DFT results

At the ωB97X-D3(BJ) level, gaseous HfHCl3⁺ (doublet, cation of: trichlorohydridohafnium) shows a largest angle subtended at Hf by Cl and H of 108 degrees.